Computed values

initially bare bixbyite Y2O3(111), after adsorbing 1.5 HF per nm², reaction HF(g) → HF(surface, split or whole), 1.94 nm² cell
functional: rev-vdW-DF2//r2SCAN+rVV10
remark: not checked against measurements
average ΔE of reaction over the coverage range from zero to the present coverage: -2.74 eV
coverage-averaged reaction energy, 0.5 nm⁻² → this coverage: -2.69 eV

bare Pt(111) following chlorine adsorption, 15.0 × 10¹⁴ cm⁻² Cl added, reaction HCl(g) → Cl(surface) + 1/2 H2(g), 0.80 nm² cell
functional: r2SCAN+rVV10
remark: this method missed its lab check; a rebuilt layer, which a real surface needn't reach; r2SCAN+rVV10's magnetism here may be an artefact
average ΔE of reaction over the coverage range from zero to the present coverage: -0.21 eV

initially bare InP(110), after adsorbing 0.7 HCl per nm², reaction HCl(g) → HCl(surface, split or whole), 1.47 nm² cell
functional: RPBE//r2SCAN+rVV10
remark: r2SCAN+rVV10 missed its lab check on metals
average ΔE of reaction over the coverage range from zero to the present coverage: -1.00 eV

bare Ir(111) following hydrogen adsorption, 15.7 × 10¹⁴ cm⁻² H added, reaction 1/2 H2(g) → H(surface), 0.76 nm² cell
functional: r2SCAN+rVV10
remark: this method missed its lab check
average ΔE of reaction over the coverage range from zero to the present coverage: -0.45 eV
coverage-averaged reaction energy, 11.8 nm⁻² → this coverage: -0.27 eV

initially clean β-Si₃N₄(101̄0) with 2.3 N/nm² replaced by F (3 F per N), reaction N(surface) + 3 HF(g) → 3 F(surface) + NH3(g), 1.32 nm² cell
functional: r2SCAN+rVV10
remark: not checked against measurements; a rebuilt layer, which a real surface needn't reach
average ΔE of reaction over the coverage range from zero to the present coverage: -7.61 eV
coverage-averaged reaction energy, 1.5 nm⁻² → this coverage: -6.95 eV

bare Cu(110) following bromine adsorption, 8.4 × 10¹⁴ cm⁻² Br added, reaction 1/2 Br2(g) → Br(surface), 0.72 nm² cell
functional: RPBE//r2SCAN+rVV10
remark: r2SCAN+rVV10 missed its lab check
average ΔE of reaction over the coverage range from zero to the present coverage: -1.18 eV
coverage-averaged reaction energy, 5.6 nm⁻² → this coverage: -0.32 eV

initially bare wurtzite ZnO(10-10), after adsorbing 11.9 H per nm², reaction 1/2 H2(g) → H(surface), 1.34 nm² cell
functional: rev-vdW-DF2//r2SCAN+rVV10
remark: not checked against measurements
average ΔE of reaction over the coverage range from zero to the present coverage: -0.24 eV
coverage-averaged reaction energy, 8.9 nm⁻² → this coverage: -0.14 eV

initially bare Ni(110), after adsorbing 17.7 H per nm², reaction H(g) → H(surface), 0.68 nm² cell
functional: r2SCAN+rVV10
remark: this method missed its lab check; its electronic state is in doubt
average ΔE of reaction over the coverage range from zero to the present coverage: -2.82 eV

surface formed by adsorbing HF on bare rutile TiO₂(110) at an areal density of 5.2 nm⁻², reaction HF(g) → HF(surface, split or whole), 1.15 nm² cell
functional: r2SCAN+rVV10
remark: not checked against measurements; a rebuilt layer, which a real surface needn't reach; sensitive to the slab's thickness
average ΔE of reaction over the coverage range from zero to the present coverage: -1.54 eV
coverage-averaged reaction energy, 3.5 nm⁻² → this coverage: -1.36 eV

rearranged, initially bare β-Ga₂O₃(010) with 0.7 O/nm² each replaced by 2 F, reaction O(surface) + 2 HF(g) → 2 F(surface) + H2O(g), 1.37 nm² cell
functional: rev-vdW-DF2//r2SCAN+rVV10
remark: not checked against measurements; a rebuilt layer, which a real surface needn't reach
average ΔE of reaction over the coverage range from zero to the present coverage: -2.02 eV

initially bare Si0.5Ge0.5(100), with buckled dimers (p(2×2)), after adsorbing 6.5 Br per nm², reaction Br(g) → Br(surface), 1.23 nm² cell
functional: RPBE//r2SCAN+rVV10
remark: r2SCAN+rVV10 missed its lab check on metals; one random arrangement of the alloy
average ΔE of reaction over the coverage range from zero to the present coverage: -2.75 eV

H-passivated Si(110) slab, one H per top Si atom, with 1.6 H per square nanometre adsorbed on it, reaction H(g) → H(surface), 1.25 nm² cell
functional: rev-vdW-DF2//r2SCAN+rVV10
remark: r2SCAN+rVV10 missed its lab check on metals; a rebuilt layer, which a real surface needn't reach
average ΔE of reaction over the coverage range from zero to the present coverage: -2.22 eV

reconstructed hydroxylated hexagonal La₂O₃(0001) (OH-terminated) with 2.5 OH/nm² replaced by Br, reaction OH(surface) + 1/2 Br2(g) → Br(surface) + 1/2 O2(g) + 1/2 H2(g), 1.20 nm² cell
functional: rev-vdW-DF2//r2SCAN+rVV10
remark: not checked against measurements; a rebuilt layer, which a real surface needn't reach
average ΔE of reaction over the coverage range from zero to the present coverage: 0.86 eV

bare Ag(100) following bromine adsorption, 9.0 × 10¹⁴ cm⁻² Br added, reaction Br(g) → Br(surface), 1.33 nm² cell
functional: rev-vdW-DF2//r2SCAN+rVV10
remark: r2SCAN+rVV10 missed its lab check; a rebuilt layer, which a real surface needn't reach
average ΔE of reaction over the coverage range from zero to the present coverage: -2.55 eV

initially bare a-HfO₂ with 2.5 HF adsorbed per nm², reaction HF(g) → HF(surface, split or whole), 1.20 nm² cell
functional: rev-vdW-DF2//r2SCAN+rVV10
remark: not checked against measurements; a rebuilt layer, which a real surface needn't reach; one patch of a glass that a learned potential made
average ΔE of reaction over the coverage range from zero to the present coverage: -1.97 eV
coverage-averaged reaction energy, 0.8 nm⁻² → this coverage: -1.67 eV

restructured amorphous SiO₂ bearing OH groups, of which 2.8 per nm² have been replaced with chlorine, reaction OH(surface) + HCl(g) → Cl(surface) + H2O(g), 1.45 nm² cell
functional: rev-vdW-DF2//r2SCAN+rVV10
remark: not checked against measurements; a rebuilt layer, which a real surface needn't reach; one patch of a glass that a learned potential made
average ΔE of reaction over the coverage range from zero to the present coverage: 0.19 eV
coverage-averaged reaction energy, 1.4 nm⁻² → this coverage: 0.20 eV

(111) surface of cubic bixbyite In₂O₃, initially clean, after substitution of 2 Cl for each of 5.1 O atoms per nm², reaction O(surface) + 2 HCl(g) → 2 Cl(surface) + H2O(g), 1.78 nm² cell
functional: HSE06//r2SCAN+rVV10
remark: not checked against measurements; a rebuilt layer, which a real surface needn't reach
average ΔE of reaction over the coverage range from zero to the present coverage: -1.65 eV
coverage-averaged reaction energy, 3.4 nm⁻² → this coverage: -0.94 eV

bare Al(110) following nitrogen adsorption, 1.1 × 10¹⁴ cm⁻² N added, reaction N(g) → N(surface), 0.90 nm² cell
functional: r2SCAN+rVV10
remark: this method missed its lab check
average ΔE of reaction over the coverage range from zero to the present coverage: -6.17 eV

AlN(10-10), with one F on each top Al and one H on each top N, after adsorbing 8.6 HF per nm², reaction HF(g) → HF(surface, split or whole), 0.93 nm² cell
functional: r2SCAN+rVV10
remark: not checked against measurements; a rebuilt layer, which a real surface needn't reach
average ΔE of reaction over the coverage range from zero to the present coverage: -1.47 eV
coverage-averaged reaction energy, 6.5 nm⁻² → this coverage: -1.95 eV

4H-SiC(0001), with one H on each top Si atom, after replacing 1.0 H per nm² by F, reaction H(surface) + HF(g) → F(surface) + H2(g), 0.98 nm² cell
functional: RPBE//r2SCAN+rVV10
remark: r2SCAN+rVV10 missed its lab check on metals; on the hexagonally stacked one of this polytype's two terraces
average ΔE of reaction over the coverage range from zero to the present coverage: -1.12 eV

initially bare Ru(0001), after adsorbing 5.3 Br per nm², reaction Br(g) → Br(surface), 0.76 nm² cell
functional: r2SCAN+rVV10
remark: this method missed its lab check
average ΔE of reaction over the coverage range from zero to the present coverage: -3.97 eV

rearranged form of bare C54-TiSi2(001), after adsorbing 5.1 H per nm², reaction 1/2 H2(g) → H(surface), 1.57 nm² cell
functional: rev-vdW-DF2//r2SCAN+rVV10
remark: not checked against measurements
average ΔE of reaction over the coverage range from zero to the present coverage: -0.17 eV
coverage-averaged reaction energy, 3.8 nm⁻² → this coverage: -0.26 eV

clean p(2×2)-reconstructed Ge(100) surface with asymmetric (buckled) dimers after uptake of 4.7 HCl/nm², reaction HCl(g) → HCl(surface, split or whole), 1.28 nm² cell
functional: rev-vdW-DF2//r2SCAN+rVV10
remark: r2SCAN+rVV10 missed its lab check on metals; a rebuilt layer, which a real surface needn't reach
average ΔE of reaction over the coverage range from zero to the present coverage: -1.20 eV
coverage-averaged reaction energy, 3.1 nm⁻² → this coverage: -0.40 eV

initially clean (0001) facet of α-phase Al₂O₃ with HCl adsorbed to a surface density of 10.2 × 10¹⁴ molecules/cm², reaction HCl(g) → HCl(surface, split or whole), 1.37 nm² cell
functional: rev-vdW-DF2//r2SCAN+rVV10
remark: not checked against measurements; a rebuilt layer, which a real surface needn't reach
average ΔE of reaction over the coverage range from zero to the present coverage: -1.16 eV
coverage-averaged reaction energy, 7.3 nm⁻² → this coverage: -0.44 eV

hydroxylated rutile SnO2(110), with 4.7 terminal OH and 4.7 bridging OH per nm², after replacing 4.7 OH per nm² by Cl, reaction OH(surface) + HCl(g) → Cl(surface) + H2O(g), 1.29 nm² cell
functional: rev-vdW-DF2//r2SCAN+rVV10
remark: not checked against measurements; sensitive to the slab's thickness
average ΔE of reaction over the coverage range from zero to the present coverage: -0.25 eV
coverage-averaged reaction energy, 2.3 nm⁻² → this coverage: -0.19 eV

initially uncovered monoclinic-phase ZrO₂ (1̄11) facet following adsorption of 5.3 HCl per square nanometre, reaction HCl(g) → HCl(surface, split or whole), 1.33 nm² cell
functional: HSE06//r2SCAN+rVV10
remark: not checked against measurements; a rebuilt layer, which a real surface needn't reach
average ΔE of reaction over the coverage range from zero to the present coverage: -1.40 eV
coverage-averaged reaction energy, 3.0 nm⁻² → this coverage: -1.14 eV

originally bare a-InGaZnO₄ slab with 3.4 S atoms/nm² substituted on O sites, reaction O(surface) + H2S(g) → S(surface) + H2O(g), 1.16 nm² cell
functional: rev-vdW-DF2//r2SCAN+rVV10
remark: not checked against measurements; one patch of a glass that a learned potential made
average ΔE of reaction over the coverage range from zero to the present coverage: -1.16 eV
coverage-averaged reaction energy, 1.7 nm⁻² → this coverage: -1.01 eV

hydroxylated MgO(111) surface (13.1 bridging OH per nm²) after adsorption of 8.7 HF per nm², reaction HF(g) → HF(surface, split or whole), 0.92 nm² cell
functional: HSE06//r2SCAN+rVV10
remark: not checked against measurements; a rebuilt layer, which a real surface needn't reach
average ΔE of reaction over the coverage range from zero to the present coverage: -1.37 eV
coverage-averaged reaction energy, 6.6 nm⁻² → this coverage: -1.38 eV

bare Mo(110) following nitrogen adsorption, 4.8 × 10¹⁴ cm⁻² N added, reaction NH3(g) → N(surface) + 3/2 H2(g), 0.84 nm² cell
functional: rev-vdW-DF2//r2SCAN+rVV10
remark: r2SCAN+rVV10 missed its lab check
average ΔE of reaction over the coverage range from zero to the present coverage: -1.03 eV

TiN(111), with a full layer of O in the places of the next N, after adsorbing 12.9 Cl per nm², reaction Cl(g) → Cl(surface), 0.93 nm² cell
functional: r2SCAN+rVV10
remark: not checked against measurements; a rebuilt layer, which a real surface needn't reach
average ΔE of reaction over the coverage range from zero to the present coverage: -2.70 eV

monolayer MoS₂ with 2.9 H per nm² adsorbed, reaction H(g) → H(surface), 1.40 nm² cell
functional: HSE06//r2SCAN+rVV10
remark: not checked against measurements
average ΔE of reaction over the coverage range from zero to the present coverage: -0.69 eV

O adsorbed on clean RuAl(110), coverage 12.0 nm⁻², reaction H2O(g) → O(surface) + H2(g), 1.00 nm² cell
functional: RPBE//r2SCAN+rVV10
remark: r2SCAN+rVV10 missed its lab check; a rebuilt layer, which a real surface needn't reach; r2SCAN+rVV10's magnetism here may be an artefact; this coverage is unstable against its neighbours, or a lower structure was missed
average ΔE of reaction over the coverage range from zero to the present coverage: -0.64 eV